Calculated properties

At the SOGGA level, BaSr2Ag3O6 (C2/m) shows a calculated band gap of 0.0 eV. According to DFT-PBEsol, trigonal SrCoPdO6 (P-31m) (+1% strain applied along the [0001] axis) has a calculated band gap of 0.0 eV. At the PBEsol0 level, Sr2CuP2O8 (C2/m) shows a calculated band gap of 4.3 eV. According to DFT-HSE06, Na2SrBe2F8 (R-3m) has a calculated band gap of 9.3 eV. At the HISS level, orthorhombic Ba3Al2Ge2 (Immm) shows a calculated band gap of 0.0 eV. At the HSE06+D3(BJ) level, monoclinic SeTe (C2/m) shows a calculated band gap of 0.0 eV. As measured, Se0.5Te0.5 (alloy, P3121) has an optical gap of 0.75 eV (approximate, nominal composition, optical absorption). At the HSE06+D3 level, monoclinic ordered BCl0.5Br2.5 (Pm) shows a calculated band gap of 5.1 eV. At the HSEsol level, triclinic C10H22MnN4O16P4 (P-1) shows a calculated band gap of 4.7 eV.